Calculated properties

LC-ωPBE-D3(BJ)/SMD//B3LYP-D4 predicts that the aqueous cleavage of the Si-B bond of SiF3-BH3⁻ (a cluster model of boron-doped silicon) by F⁻ (3 further explicit waters, etchant at 1 mol/L, associative path) (remark: this method missed its lab check; continuum solvation is poor at so high a charge) has a ΔG(separated reactants → reactant complex) at 25 °C of 46.9 kJ/mol, a ΔG‡(TS1) vs. separated reactants (Si–O formation + H transfer, 25 °C) of 100.5 kJ/mol, a ΔG of the first intermediate (adduct) vs. separated reactants at 25 °C of 92.8 kJ/mol, a G(TS2) − G(separated reactants) for H transfer at 25 °C of 136.7 kJ/mol, a Gibbs energy ΔG of the 2nd intermediate (addition complex) relative to the infinitely separated reactants at 25 °C of 22.1 kJ/mol and a Gibbs energy of the third transition state relative to the separated reactants (Si-F forms and Si-B breaks, 25 °C) of 76.7 kJ/mol. DLPNO-CCSD(T)/CBS//B3LYP-D4 plus ωB97M-V/SMD solvation gives water attack on cluster-modeled SiO2 (Si(OSiH3)(OH)2-OSiH3) with Si-O bond rupture in aqueous solution (no further explicit solvent waters, etchant at 1 M, associative pathway) (remark: this method missed its lab check) a ΔG(separated reactants → reactant complex) at 25 °C of 10.1 kJ/mol, a ΔG‡(TS1) vs. separated reactants (Si–O formation, 25 °C) of 108.7 kJ/mol, a free energy of the adduct intermediate relative to the isolated reactants at 25 °C of 99.0 kJ/mol, a ΔG(TS2, Si–O cleavage + H transfer) vs. separated reactants at 25 °C of 153.2 kJ/mol and a Gibbs free energy change from the separated reactants to the product complex at 25 °C of 36.0 kJ/mol. r2SCAN-D4/SMD//B3LYP-D4 predicts that HF2⁻ attack cleaving the Si–O bond of Si(CH3)2–O in the cyclic cluster Si(CH3)2O(SiH2O) modelling a low-k organosilicate, in aqueous solution (associative attack at 1 molar etchant, with 3 more water molecules included explicitly) (remark: this method missed its lab check) has a ΔG(separated reactants → reactant complex) at 25 °C of 27.3 kJ/mol, a ΔG‡(TS1) vs. separated reactants (Si–F formation + H transfer, 25 °C) of 30.0 kJ/mol, a free energy of the adduct intermediate relative to the isolated reactants at 25 °C of 2.5 kJ/mol and a Gibbs free energy change from the separated reactants to the product complex at 25 °C of -85.6 kJ/mol. ωB97M-V/SMD//B3LYP-D4 predicts that the aqueous cleavage of the Ge-F bond of Ge(OH)3-F by HF with H3O⁺ (associative route in 1 M pre-associated etchant with 3 extra explicit solvent waters) (remark: this method missed its lab check) has a ΔG(separated reactants → reactant complex) at 25 °C of 24.4 kJ/mol, a ΔG‡(TS1) vs. separated reactants (Ge–F formation + H transfer, 25 °C) of 33.0 kJ/mol, a free energy of the adduct intermediate relative to the isolated reactants at 25 °C of 7.8 kJ/mol, a ΔG(TS2, Ge–F cleavage + H transfer) vs. separated reactants at 25 °C of 30.0 kJ/mol and a Gibbs free energy change from the separated reactants to the product complex at 25 °C of 25.8 kJ/mol.